DFT results

Within r²SCAN+rVV10, the reaction NH3(g) → NH2* + H* (dissociative adsorption; NH2 goes to the Ga atom and H to the N atom) at two bonded surface atoms (bare Ga and bare N) on clean GaN(10-10) (ε∥ = −1.5%) (1.28 nm² cell) is found to have a Bader charge of the reacting Ga atom at the transition state of 1.69 e and a Bader charge of the reacting H atom at the transition state of 0.50 e.